Simulation summary

ZnTaSbO6 [P42/mnm], random alloy by r²SCAN -> average Ta–O bond length 1.99 angstrom, average Sb–O bond length 1.99 angstrom